Calculated properties

## Zr grain boundary diffusion along the Σ9 (221)[1-10] symmetric tilt boundary in fcc Cu
r²SCAN results
remark: this method missed its lab check
ΔE for moving the solute from its most stable bulk Cu site to the segregation site (negative = downhill): -0.95 eV